With RPBE//rev-vdW-DF2, we obtain for Rh(acac)(CO)2(ads) on Rh(211) (acac: acetylacetonate) (remark: the same calculation in rev-vdW-DF2 missed its lab check on binding energies; some starts fell apart, so it may be short-lived) a harmonic free energy of adsorption at 10 Pa (200 °C) of -0.32 eV, a harmonic free energy of adsorption at 10 Pa (300 °C) of -0.03 eV and a harmonic free energy of adsorption at 10 Pa (400 °C) of 0.26 eV.

Calculations on SiH3F adsorbed on Mo(111) with RPBE//rev-vdW-DF2 (remark: the same calculation in rev-vdW-DF2 missed its lab check on binding energies; some starts fell apart, so it may be short-lived) yield a harmonic free energy of adsorption at 10 Pa (200 °C) of 0.20 eV, a harmonic free energy of adsorption at 10 Pa (300 °C) of 0.44 eV and a harmonic free energy of adsorption at 10 Pa (400 °C) of 0.68 eV.

With r2SCAN+rVV10//rev-vdW-DF2, we obtain for CH3CHCH2 adsorbed on Si-terminated NbSi2(10-12) (remark: the same calculation in rev-vdW-DF2 missed its lab check on binding energies) a harmonic free energy of adsorption at 10 Pa (200 °C) of 0.08 eV, a harmonic free energy of adsorption at 10 Pa (300 °C) of 0.35 eV and a harmonic free energy of adsorption at 10 Pa (400 °C) of 0.63 eV.

Calculations on H2 adsorbed on Si/Ti-terminated C54-TiSi2(131) (axes a < b < c) with r2SCAN+rVV10//rev-vdW-DF2 (remark: the same calculation in rev-vdW-DF2 missed its lab check on binding energies) yield a harmonic free energy of adsorption at 10 Pa (200 °C) of 0.49 eV, a harmonic free energy of adsorption at 10 Pa (300 °C) of 0.66 eV and a harmonic free energy of adsorption at 10 Pa (400 °C) of 0.84 eV.

With r2SCAN+rVV10//rev-vdW-DF2, we obtain for Ru(cymene)(chd) adsorbed on Ru(0001) (chd: 1,3-cyclohexadiene, cymene: p-cymene) (remark: the same calculation in rev-vdW-DF2 missed its lab check on binding energies) a harmonic free energy of adsorption at 10 Pa (200 °C) of -0.99 eV, a harmonic free energy of adsorption at 10 Pa (300 °C) of -0.69 eV and a harmonic free energy of adsorption at 10 Pa (400 °C) of -0.39 eV.

With r2SCAN+rVV10//rev-vdW-DF2, we obtain for adsorbed SiCl3F on silicon-terminated MoSi2(10-11) (hexagonal polymorph) (remark: the same calculation in rev-vdW-DF2 missed its lab check on binding energies) a harmonic free energy of adsorption at 10 Pa (200 °C) of 0.79 eV, a harmonic free energy of adsorption at 10 Pa (300 °C) of 1.03 eV and a harmonic free energy of adsorption at 10 Pa (400 °C) of 1.26 eV.

Calculations on the CH2F2 adsorbate on Ir(211) with optB88-vdW//rev-vdW-DF2 (remark: the same calculation in rev-vdW-DF2 missed its lab check on binding energies) yield a harmonic free energy of adsorption at 10 Pa (200 °C) of 0.72 eV, a harmonic free energy of adsorption at 10 Pa (300 °C) of 0.93 eV and a harmonic free energy of adsorption at 10 Pa (400 °C) of 1.14 eV.

With optB88-vdW//rev-vdW-DF2, we obtain for SiH3CH3 adsorbed on Si-terminated IrSi(011) (axes b < a < c) (remark: the same calculation in rev-vdW-DF2 missed its lab check on binding energies) a harmonic free energy of adsorption at 10 Pa (200 °C) of 0.68 eV, a harmonic free energy of adsorption at 10 Pa (300 °C) of 0.89 eV and a harmonic free energy of adsorption at 10 Pa (400 °C) of 1.11 eV.

With optB88-vdW//rev-vdW-DF2, we obtain for C2H4 adsorbate on Mo5Si3(110), Si-terminated (remark: the same calculation in rev-vdW-DF2 missed its lab check on binding energies) a harmonic free energy of adsorption at 10 Pa (200 °C) of -0.18 eV, a harmonic free energy of adsorption at 10 Pa (300 °C) of 0.07 eV and a harmonic free energy of adsorption at 10 Pa (400 °C) of 0.32 eV.

With rev-vdW-DF2, we obtain for CH3F on Ni/Si-terminated NiSi(111) (remark: this method missed its lab check on binding energies) a harmonic free energy of adsorption at 10 Pa (200 °C) of 0.73 eV, a harmonic free energy of adsorption at 10 Pa (300 °C) of 0.92 eV and a harmonic free energy of adsorption at 10 Pa (400 °C) of 1.11 eV.